Computed values

PBEsol predicts that Cu8FeCo (Cmmm) has a formation energy per atom of 0.06 eV/atom.
HSE12s+SOC gives hexagonal Ni6HfGe6 (P6/mmm) (+1.5% biaxial strain parallel to (0001)) a calculated energy band gap of 0.00 eV.
LDA gives monoclinic Ti3HfO8 (Cm) (+1% biaxial strain parallel to (100)) a calculated energy band gap of 2.14 eV.
WC gives cubic Cu3P (Pm-3m) a hole effective mass (harmonic mean over directions) of 0.693 m₀.